We ran DFT (r2SCAN) on Ta5As4 (110) (space group I4/m) (6.9 Å film) (remark: doubtful: it includes the strain energy of another functional's geometry) and found that its surface energy is 1.07 J m-2.